We ran HSE06-D3(BJ)//r2SCAN+rVV10 on the reaction Br* + H* → HBr(g) (recombinative desorption) at facing atoms of two dimer rows (Ge-Br and Ge-H) on otherwise H-covered Si(001)-2×1 (2.36 nm² cell) (remark: not checked against measurements; a state with two lone dangling bonds may have a lower, spin-polarized form) and found that its reaction energy (to the separated products) is 2.69 eV. When gaseous CoI2 is calculated with PBE0-D3(BJ) (remark: spin-orbit coupling is treated only roughly), the dipole moment is 0.00 D, the HOMO energy is -7.90 eV, the calculated HOMO-LUMO gap is 4.06 eV, the zero-point energy is 3.6 kJ/mol, the standard entropy at 298 K is 321 J/(mol K) and the harmonic wavenumber of the strongest infrared band is 350 cm-1. When the aqueous cleavage of the Si-C bond of Si(OH)3-CH=CH2 (a cluster model of a low-k film, as made or after a plasma) by OH⁻ (3 further explicit waters, etchant at 1 mol/L, associative path) is calculated with DLPNO-CCSD(T)/CBS//B3LYP-D4 plus ωB97M-V/SMD solvation (remark: this method missed its lab check; the change with temperature is unreliable; B3LYP-D4 and ωB97M-V disagree, so the saddle may be misplaced), the log10 of the Eyring rate per bond in s⁻¹ (80 °C, 1 mol/L of etchant) is -4.1. We ran HSE06//r2SCAN+rVV10 on initially bare bixbyite In2O3(111), after replacing 3.4 O per nm² by S (1.78 nm² surface cell) and found that its shift of the vacuum level from the unmodified surface (against the potential deep in the slab) is 0.67 eV. We ran LDA on wurtzite GaN with Sc on 25% of the cation sites, with the dopants filling whole columns along c (stress-free, Ga36Sc12N48 cell) (remark: not checked against measurements) and found that its electromechanical coupling kt² is 6.2 %. We ran r2SCAN on an In atom (bonded to 5 O; 3.37 Å from the defect) at an O vacancy (charge +2; the missing O was bonded to 4 In; nearest metals In at 2.3 Å, In at 2.4 Å, In at 2.4 Å, In at 2.8 Å and In at 3.4 Å) in amorphous InGaZnO_x (In/Ga/Zn molar ratio 10/1/1) (remark: such values missed their lab check, which had only other elements; a learned potential made the glass; the sign means little, as η is near 1) and found that its quadrupole coupling C_Q of ¹¹⁵In is 152 MHz and its field-gradient asymmetry η is 0.97. We ran transition-state theory on RPBE//r2SCAN+rVV10 on the etch step *WOF + *F → WOF2(g) (the W is an adatom, and takes F from the terrace) on W(110) with 8.0 F/nm² on the terrace (1.13 nm² surface cell) (remark: not checked against measurements; a higher saddle may lie on the way; other bonds change too; the products lie above the transition state; the saddle may be that of another motion) and found that its log10 of the rate constant of crossing the barrier in s⁻¹ (25 °C) is -2.1, its log10 of the rate constant of crossing the barrier in s⁻¹ (250 °C) is 4.2 and its log10 of the rate constant of crossing the barrier in s⁻¹ (600 °C) is 7.6. We ran PBEsol ΔSCF on r2SCAN+rVV10 geometries on a Si atom (bonded to 2 H and 2 Cl, and to O of the surface) of intact adsorbed SiH2Cl2 on clean MgO(100) slab (surface coverage 0.71 nm⁻²) (remark: not checked against measurements; a bond of the surface opens) and found that its core-level Si 2p3/2 binding-energy shift (relative to Si bonded to 2 H and 2 Cl in gaseous SiH2Cl2) is -2.56 eV.